Simulation summary

Compound & Theory & Remark & Step-down rate per path via exchange with a step-edge atom at 25 °C [s⁻¹] & Step-down rate per path via exchange with a step-edge atom at 100 °C [s⁻¹] & Step-down rate per path via exchange with a step-edge atom at 250 °C [s⁻¹] & Step-down rate per path via exchange with a step-edge atom at 400 °C [s⁻¹] \\
\hline
single Ir atom adsorbed at an A-type, square-microfaceted step of Ag(111) & transition-state theory on PBEsol with r²SCAN+rVV10's prefactor & the same calculation in r2SCAN+rVV10 missed its lab check on barriers; the adatom is metastable, as it's lower once it enters or rearranges the surface; the prefactor is assumed, and may be tenfold off; only a scale, as the barrier is under 3 kT & 2.6e+11 & 3.6e+11 & 5.3e+11 & 6.5e+11 \\
single Rh adatom at a triangular-microfacet step edge (B step) on the (111) face of Pd & transition-state theory on PBEsol & the same calculation in r2SCAN+rVV10 missed its lab check on barriers; the adatom is metastable, as it's lower once it enters or rearranges the surface; the prefactor is assumed, and may be tenfold off; only a scale, as the barrier is under 3 kT & 1.1e+11 & 2e+11 & 3.9e+11 & 5.7e+11 \\